[GGA-PBEsol] AgCuSeO4 (space group I-4): density of states within about 0.2 eV of the Fermi level = 0.281 states/eV per atom
[DFT-LDA] PdCuAsO (space group #129), +0.75% biaxial strain in the (001) plane: density of states within about 0.2 eV of the Fermi level = 0.526 states/eV per atom